chalcopyrite GaLiTe₂ (I4̄2d), (110) slab / r2SCAN+rVV10 / surface energy: 0.43 J/m²